crystal	case	method	remark	ground-state Bader charge of C [e]	Bader atomic charge q(C) in the core-hole final state, hole charge counted [e]	Bader electrons gained by the adsorbate upon core-hole creation (overestimates the charge transfer)
Ru(0001) surface with a 1/4 ML p(2×2) oxygen adlayer in hcp hollow sites	C atom (bonded to N and 2 C; 2.1 Å above the adsorbate-free surface's top heavy atom) of intact adsorbed benzotriazole, adsorbate coverage of 0.99 per nm²	r2SCAN on r2SCAN+rVV10 geometries	-	0.38	-0.81	0.82
a-SiO2 (4.1 OH/nm²)	C atom (in C2H4; bonded to 2 H and C, and to O of the surface) of reacted C2H4 (inserted into a surface Si-O bond), adsorbate coverage of 0.69 per nm²	r2SCAN on r2SCAN+rVV10 geometries	one small patch, and a learned potential made the glass; the surface is metastable, as it has a lower form; other products may be lower	0.50	-0.57	0.64
O(2×1)/Mo(110) with threefold-hollow adsorption at θ_O = 0.5	C atom (in CH3; bonded to 3 H, and to 3 Mo of the surface) of reacted GaMe3 (split into C2H6Ga (on O) and CH3 (on Mo)), adsorbate coverage of 0.89 per nm²	r2SCAN on r2SCAN+rVV10 geometries	other products may be lower	-0.55	-1.25	0.56